{"formula": "hexagonal ScHSe", "sg": "P-6m2", "xc": "diffusion Monte Carlo on cohesion (with LDA's fixed nodes, against r2SCAN+rVV10)", "cohesive energy correction ΔE_coh from diffusion quantum Monte Carlo [eV/atom]": -0.20}